DFT results

elementary step SiH4* + * → SiH3* + H* on Mo(321) / harmonic transition-state theory on r²SCAN+rVV10//rev-vdW-DF2 (remark: the same calculation in rev-vdW-DF2 missed its lab check on barriers; the path may rise further; it probably has a faster way to split; only an estimate, as no saddle converged; a reactant or product has no intact minimum) / log10 of the backward rate constant in s⁻¹ (300 °C, per site at unit coverages) 2.8
Br atom transfer from adsorbed SiBr3I to the Si-terminated TaSi2(10-12) surface, leaving SiBr2I* / harmonic transition-state theory on RPBE//rev-vdW-DF2 / log10 of the backward rate constant in s⁻¹ (300 °C, per site at unit coverages) -1.2 / log10 of the reaction probability per collision from the gas (300 °C) -12.5